{"formula": "ordered Sc0.75Al0.25N", "sg": "P3m1", "case": "at the lattice parameters of Ga3AlN4", "xc": "GLLB-SC", "calculated lowest direct bandgap [eV]": 5.159}
{"formula": "Cu2O", "sg": "Pn-3m", "case": "+1% biaxial (001) strain at constant perpendicular cell length", "xc": "PBEsol", "calculated lowest direct bandgap [eV]": 0.487, "observed": "unstrained Cu2O (cuprite, Pn-3m): band gap = 2.0 eV"}